Calculations on Li2CdSiS2Se2 in Fmm2 with LDA yield a mean electron effective mass of 0.22 electron masses.

Calculations on Pb2HfSnO6 in Fm-3m with HSE06 (remark: doubtful: it includes the strain energy of another functional's geometry) yield a formation energy of -1.9 eV per atom.

Calculations on LiZn2ScO4 in Ama2 with AM05 (remark: doubtful: it includes the strain energy of another functional's geometry) yield an energy relative to the I-42m order of 15.68 meV/atom.

Calculations on Li2Se2SbPS2 in Pm (cell parameters taken from Li2Se2AsPS2) with WC yield a density of states within about 0.4 eV of the Fermi level of 0.065 states/eV per atom.

Calculations on CdSnP2 in P-4m2 with RPA@r²SCAN yield a formation energy of -0.1 eV per atom. Experiment gives CdSnP2 (I-42d) a formation enthalpy of -89.8 kJ/mol.

Calculations on Mg2CuAlSe4 in I-4 (under 6 GPa pressure) with TASK yield a computed band gap of 3.2 eV.

With r2SCAN, we obtain for MnCoPd2Ni2 in P2/m a volume of 13 Å³ per atom.

Calculations on Au2CdTe2 in P2_1/m with LDA yield a computed band gap of 0.0 eV.

Calculations on In3Ga4AlP8 in Pm (shear strain of +6.75% between the [100] and [010] directions) with r2SCAN yield a mean distance to the nearest neighbour of 2.392 Å, a shortest distance from In to its first shell of neighbours of 2.490 Å and a longest distance from In to its first shell of neighbours of 2.560 Å.

Calculations on ScSnIO6 in P312 with PBEsol (remark: doubtful: two programs disagree under PBEsol) yield a formation energy of -1.6 eV per atom.

With r2SCAN, we obtain for SrReF6 in R-3m (cell parameters taken from BaReF6) a largest spin moment on one atom of 1.786 μB.

Calculations on Hf8Ru3Pd in P4/mmm with r2SCAN yield a formation energy of -0.5 eV per atom.

With optB86b-vdW, we obtain for Nb3Ru5Ir4 in Pmmm a volume of 15 Å³ per atom.

Calculations on Fe2Co7 in P-31m with MACE-MPA-0 (machine-learned potential) yield a bulk modulus of 153 GPa.

Calculations on Cs2CrClBr5 in I4mm with HSE06 yield a net magnetic moment of 0.2 μB per atom.

With SevenNet-l3i5 (machine-learned potential), we obtain for LaNi2Ga in P6_3/mmc a shear modulus (Hill average) of 28.84 GPa, a Young's modulus (Hill average) of 77.98 GPa, an elastic constant C11 of 145.4 GPa, an elastic constant C12 of 73.12 GPa, an elastic constant C13 of 60.68 GPa and an elastic constant C33 of 117.6 GPa.

Calculations on Pt4Cu3Al in I4/mmm (biaxially strained by +2% in the (001) plane) with r2SCAN yield a volume of 14 Å³ per atom.

Calculations on LiLuS2 in R-3m (biaxially strained by -4.5% in the (0001) plane) with HSE06 yield a computed band gap of 2.5 eV.

With r²SCAN+rVV10, we obtain for La4Bi3Te in P2/c a density of states within about 0.4 eV of the Fermi level of 0.340 states/eV per atom.

Calculations on TaMoN in P4/nmm (under 3 GPa pressure) with PBEsol yield a density of states within about 0.2 eV of the Fermi level of 0.263 states/eV per atom.

With r2SCAN, we obtain for LiCa2AgCl6 in R3 (under 1.5 GPa pressure) (remark: doubtful) a hole mass (harmonic mean over directions) of 3.975 m_e.

With r2SCAN, we obtain for SrAuAs in P-6m2 (under 2 GPa pressure) a density of states within about 0.2 eV of the Fermi level of 0.052 states/eV per atom.

Calculations on ZrPtSn2S8 in C2/m with TM yield a hole mass (harmonic mean over directions) of 0.960 m_e.

Calculations on SrZrO3 in Pnma (biaxially strained by +3% in the (100) plane) with PBEsol yield a hole mass (harmonic mean over directions) of 0.806 m_e, an energy relative to the unstrained cell of 20.99 meV/atom and a mean in-plane stress, positive in tension of 7.782 GPa.